DFT results

- Ca<sub>2</sub>Au<sub>4</sub>Zn<sub>3</sub>Sn [P-4m2]: r²SCAN colour CIELAB (L*) 89, colour CIELAB (a*) -2, colour CIELAB (b*) 2, colour CIELAB (C*) 3
- NdPtAl [Pnma]: r²SCAN colour CIELAB (L*) 78, colour CIELAB (a*) 1, colour CIELAB (b*) 4, colour CIELAB (C*) 4
- In<sub>4</sub>GaSn<sub>4</sub> [P2/m]: r²SCAN colour CIELAB (L*) 94, colour CIELAB (a*) -1, colour CIELAB (b*) -1, colour CIELAB (C*) 1
- Y<sub>2</sub>InAlC [P4/mmm]: r²SCAN colour CIELAB (L*) 79, colour CIELAB (a*) 4, colour CIELAB (b*) 0.00, colour CIELAB (C*) 4
- ordered Ba<sub>0.5</sub>Sr<sub>0.5</sub>Bi<sub>2</sub> [Pm]: r2SCAN+rVV10 colour CIELAB (L*) 77, colour CIELAB (a*) 1, colour CIELAB (b*) -1, colour CIELAB (C*) 1
- MgGaAlGe [R3m]: r²SCAN colour CIELAB (L*) 74, colour CIELAB (a*) 3, colour CIELAB (b*) -4, colour CIELAB (C*) 6
- Ca<sub>2</sub>Pt<sub>2</sub>Ge [Fdd2]: r²SCAN colour CIELAB (L*) 78, colour CIELAB (a*) -1, colour CIELAB (b*) 6, colour CIELAB (C*) 6
- Ca3Pd2Ag [Cmmm]: r²SCAN colour CIELAB (L*) 87, colour CIELAB (a*) 1, colour CIELAB (b*) 16, colour CIELAB (C*) 16
- ZrRhSi [P-62m]: r²SCAN colour CIELAB (L*) 77, colour CIELAB (a*) 0.00, colour CIELAB (b*) 2, colour CIELAB (C*) 2
- Mn<sub>6</sub>Ni<sub>16</sub>P<sub>7</sub> [Fm-3m]: r²SCAN colour CIELAB (L*) 78, colour CIELAB (a*) 1, colour CIELAB (b*) 1, colour CIELAB (C*) 1
- Zn<sub>2</sub>In<sub>2</sub>Ga [P4/mbm]: r²SCAN colour CIELAB (L*) 96, colour CIELAB (a*) 0.00, colour CIELAB (b*) 0.00, colour CIELAB (C*) 0.00
- MgNiGe<sub>2</sub> [P4/nmm]: r²SCAN colour CIELAB (L*) 79, colour CIELAB (a*) -3, colour CIELAB (b*) -3, colour CIELAB (C*) 4
- Pd8Ga [I4/mmm]: r²SCAN colour CIELAB (L*) 85, colour CIELAB (a*) 1, colour CIELAB (b*) 4, colour CIELAB (C*) 4
- SrPd3CuB [P6/mmm]: r²SCAN colour CIELAB (L*) 81, colour CIELAB (a*) 0.00, colour CIELAB (b*) 3, colour CIELAB (C*) 3
- Cu<sub>3</sub>Au<sub>2</sub>Zn<sub>4</sub> [C2/m]: r²SCAN colour CIELAB (L*) 85, colour CIELAB (a*) 4, colour CIELAB (b*) 6, colour CIELAB (C*) 8
- MgPdCuAu [F-43m]: r²SCAN colour CIELAB (L*) 83, colour CIELAB (a*) 1, colour CIELAB (b*) 13, colour CIELAB (C*) 13
- Ag<sub>3</sub>Zn<sub>2</sub>Ga<sub>6</sub> [R-3m]: r²SCAN colour CIELAB (L*) 93, colour CIELAB (a*) 0.00, colour CIELAB (b*) 0.00, colour CIELAB (C*) 1
- Y<sub>2</sub>WRu<sub>5</sub>B<sub>2</sub> [P4/mbm]: r²SCAN colour CIELAB (L*) 79, colour CIELAB (a*) -1, colour CIELAB (b*) -1, colour CIELAB (C*) 2
- Sr2Ag3Au [Fmmm]: r²SCAN colour CIELAB (L*) 81, colour CIELAB (a*) -2, colour CIELAB (b*) 0.00, colour CIELAB (C*) 2
- La<sub>6</sub>Pd<sub>5</sub>Ag [Immm]: r²SCAN colour CIELAB (L*) 78, colour CIELAB (a*) -8, colour CIELAB (b*) 3, colour CIELAB (C*) 8
- BaAg<sub>2</sub>Al<sub>3</sub> [P6/mmm]: r²SCAN colour CIELAB (L*) 83, colour CIELAB (a*) -1, colour CIELAB (b*) 9, colour CIELAB (C*) 9
- PdGa<sub>2</sub>Sn [P2<sub>1</sub>/m]: r²SCAN colour CIELAB (L*) 88, colour CIELAB (a*) 1, colour CIELAB (b*) 1, colour CIELAB (C*) 1
- La<sub>2</sub>MgGa [Cmcm]: r²SCAN colour CIELAB (L*) 83, colour CIELAB (a*) -2, colour CIELAB (b*) 1, colour CIELAB (C*) 2
- Ba3Rh4Ge4 [I-43m]: r²SCAN colour CIELAB (L*) 72, colour CIELAB (a*) -2, colour CIELAB (b*) 0.00, colour CIELAB (C*) 2
- Y2PtGa3 [Cm]: r²SCAN colour CIELAB (L*) 77, colour CIELAB (a*) 2, colour CIELAB (b*) 7, colour CIELAB (C*) 7
- Ba<sub>3</sub>Ni<sub>3</sub>Ga<sub>8</sub> [Immm]: r²SCAN colour CIELAB (L*) 77, colour CIELAB (a*) 1, colour CIELAB (b*) 6, colour CIELAB (C*) 6
- Sr2BiPdO6 [P21/c]: r²SCAN colour CIELAB (L*) 62, colour CIELAB (a*) -6, colour CIELAB (b*) -4, colour CIELAB (C*) 8
- Mg<sub>2</sub>Pd<sub>5</sub>Sn [Pbam]: r²SCAN colour CIELAB (L*) 84, colour CIELAB (a*) 1, colour CIELAB (b*) 5, colour CIELAB (C*) 5
- NiPd2Au [R-3m]: r²SCAN colour CIELAB (L*) 84, colour CIELAB (a*) 0.00, colour CIELAB (b*) 1, colour CIELAB (C*) 1
- Sc<sub>2</sub>CrGaC [P4/mmm]: r²SCAN colour CIELAB (L*) 73, colour CIELAB (a*) 1, colour CIELAB (b*) -2, colour CIELAB (C*) 2
- SrCoSn3 [I4mm]: r²SCAN colour CIELAB (L*) 79, colour CIELAB (a*) 5, colour CIELAB (b*) 5, colour CIELAB (C*) 7
- Fe<sub>2</sub>CoPdN [P4/mmm]: r²SCAN colour CIELAB (L*) 75, colour CIELAB (a*) -1, colour CIELAB (b*) -2, colour CIELAB (C*) 2